First-principles data

At the PBEsol on HSE06 geometries level, the W_Hf–C_O complex in monoclinic hafnia (space group P21/c) (charge +1, spin 1/2, on the O site with 4 Hf at a mean 2.20 Å, about C1 symmetry, nucleus: Hf with 6 O at 2.02 to 2.29 Å and 1 C at 2.33 Å, 2.33 Å from the atom with the most spin) (remark: hardly checked against measurements for such a metal; this charge is never the stable one; the isotropic part lacks core polarization) shows a ¹⁷⁷Hf isotropic hyperfine parameter a_iso of 17.5 MHz and a ¹⁷⁷Hf anisotropic hyperfine parameter b (A∥ = a + 2b) of 3.20 MHz.